Calculated properties

NbMoSe5 in P2_1/m by rev-vdW-DF2 → density 6.411 g/cm³, average distance from each atom to its closest neighbor 2.528 Å, a-axis lattice constant 9.353 Å, unit-cell edge length b 3.440 Å, cell length c 10.27 Å, conventional-cell β 113.8 degrees
Co4Pt5Cd in P4/mmm by PBEsol → density 16.10 g/cm³, average distance from each atom to its closest neighbor 2.616 Å, a-axis lattice constant 2.708 Å, cell length c 18.61 Å, average distance from the Cd site to its 12 nearest neighbors 2.837 Å
CaYSe2 in P63/mmc by PBEsol → density 4.930 g/cm³, average distance from each atom to its closest neighbor 2.874 Å, a-axis lattice constant 4.016 Å, cell length c 13.84 Å, smallest separation between any yttrium atom and another atom 2.854 Å
Ca8Cu in Fm-3m by r²SCAN → density 1.784 g/cm³, average distance from each atom to its closest neighbor 3.097 Å, a-axis lattice constant 11.27 Å, average distance from the Cu site to its 6 nearest neighbors 2.844 Å